Mo3Si [Pm-3n], W diffusing by the vacancy mechanism, substitutional on the Mo site, paired with V_Mo | r2SCAN | Bader charge of W (in the lowest state): 0.27 e | magnetic moment of W (in the lowest state): 0 μB | relaxation volume (in the lowest state): -5.9 Å³ | shortest W-Mo distance (in the lowest state): 2.52 Å | shortest W-Si distance (in the lowest state): 2.63 Å
an extra W atom in organosilicate glass (SiCOH) with one methyl group to three Si, charge +2, mean over cells' lowest sites | r2SCAN (remark: the glass is a bond-switching model) | Bader charge of W: 1.92 e | net spin moment: 2 μB